| formula | symmetry | case | functional | remark | result |
|---|---|---|---|---|---|
| carbon | Fd-3m, #227 | S-Be pair (S_C–Be_C), charge -1, spin 1/2, about Cs symmetry, nucleus: C with 4 C at 1.53 to 1.56 Å, 2.48 Å from the atom with the most spin, mean of 2 alike | hybrid DFT (HSE06) | - | ¹³C isotropic hyperfine parameter a_iso 44.6 MHz; ¹³C anisotropic hyperfine parameter b (A∥ = a + 2b) 0.70 MHz; spin density integrated over the atom's Voronoi cell 0.024 electrons; s contribution to the site's PAW-sphere spin magnetisation 0.005 electrons; p-orbital spin population in the atom's PAW sphere 0.002 electrons |
| 4H-silicon carbide | - | vanadium on the Si site complexed with Ga on the Si site, 4H polytype, charge -1, spin 1/2, on the hexagonal site of Si and the quasi-cubic site of Si, about Cs symmetry, nucleus: C with 3 Si at 1.86 to 1.88 Å and 1 V at 1.98 Å, 1.98 Å from the atom with the most spin | r2SCAN on HSE06 geometries | in a test radical the isotropic part was over 25% off the all-electron value | ¹³C isotropic hyperfine parameter a_iso -16.1 MHz; ¹³C anisotropic hyperfine parameter b (A∥ = a + 2b) -1.09 MHz |
| hexagonal boron nitride | - | vacancy-C pair (Va_B–C_B), at the measured lattice, charge -1, spin 1/2, about Cs symmetry, nucleus: C with 3 N at 1.27 to 1.42 Å, part of the defect, 3.0 Å from the atom with the most spin | DD-PBE0 on HSE06 geometries | - | ¹³C isotropic hyperfine parameter a_iso -0.65 MHz; ¹³C anisotropic hyperfine parameter b (A∥ = a + 2b) 0.54 MHz; spin density integrated over the atom's Voronoi cell -0.001 electrons |